Simulation summary

trigonal Se (P3_221, No. 154) | WC (remark: doubtful: it includes the strain energy of another functional's geometry) | energy relative to the P3121 structure 0.01 meV/atom
high quartz (SiO2) | RPBE (remark: doubtful: it includes the strain energy of another functional's geometry) | energy relative to the P3121 structure -6.44 meV/atom
hexagonal BSbO4 (P6_422, No. 181) | DFT-PBE | energy relative to the P3121 structure 118.0 meV/atom
tetragonal GaPO4 (I-4, No. 82) | PET-OMAD-S+D3(BJ) (machine-learned potential) | energy relative to the P3121 structure 14.06 meV/atom
Te (Cmmm) | DFT (LDA) (remark: doubtful: it includes the strain energy of another functional's geometry) | energy relative to the P3121 structure 18.69 meV/atom
α-quartz GeO2 (P3221) | MACE-MPA-0 (machine-learned potential) | energy relative to the P3121 structure 0.00 meV/atom
rutile (TiO2) | Buckingham (force field) | energy relative to the P3121 structure -517.9 meV/atom